First-principles data

Formula	System	Theory	Remark	Quadrupole coupling C_Q of ¹⁷O [MHz]	Field-gradient asymmetry η
InGaZnO4 (amorphous)	O atom (neighbours Ga at 1.88 Å (which has 5 O), Zn at 2.10 Å (5 O), In at 2.14 Å (5 O), In at 2.35 Å (5 O); 2.62 Å from the defect) at an O vacancy (charge 0; the missing O was bonded to 3 In and 1 Zn; nearest metals Zn at 1.6 Å, In at 2.0 Å, In at 2.3 Å, In at 2.5 Å and Zn at 3.0 Å)	HSE06 on r2SCAN geometries	such values missed their lab check; a learned potential made the glass	4.15	0.47